Simulation summary

α-cristobalite SiO2(101) surface with 4.9 single silanol groups/nm², reaction Ga-O-H* + Sn(NMe2)4 → Ga-O-Sn(NMe2)3* + HNMe2 (next cycle's ligand exchange; following O-H* + GaMe3 → O-GaMe2* + CH4 and then O-GaMe2* + H2O → O-GaMe(OH)* + CH4 and then O-GaMe(OH)* + H2O → O-Ga(OH)2* + CH4; the grafted Ga is bonded to one O and one OH of the surface), cell area 1.63 nm² / RPBE//r²SCAN+rVV10 (remark: r2SCAN+rVV10 missed its lab check on barriers; a barrierless path may exist; a lower path may exist; the starting surface has a lower form) / energy barrier relative to the adsorbed reactants 0.43 eV / ΔE‡ relative to separated reactants 0.12 eV / transition-state energy relative to the adsorbed products 0.87 eV / effective barrier with desorption included (largest climb from any state to a later one along the reaction path) 0.43 eV